DFT results

Cr8Mo7SbF48 (R-3, No. 148) by r²SCAN+U => spin-phonon shift at Γ 11 cm⁻¹, lowest optical vibration at Γ in either order 46 cm⁻¹